Computed values

We ran DFT-HSE06 on Zn56Mg7BaO64 (Cm) and found that its calculated band gap with SOC is 2.80 eV.

When the (102) surface of YZnAsO (P4/nmm) is calculated with HSE06, as a correction to r²SCAN+rVV10, the HSE06 ionization potential is 4.39 eV and the HSE06 electron affinity is 2.55 eV.